Calculated properties

Crystal	Space group	Functional	HSE06-D4 Ead of S [eV]
lutetium(III) sulfide(010) slab	Fddd	the study of adsorption in HSE06+D4 (starting from r2SCAN's structures)	-0.07
scandium sesquisulfide(010) slab	Fddd	the study of adsorption in HSE06+D4 (starting from r2SCAN's structures)	-0.04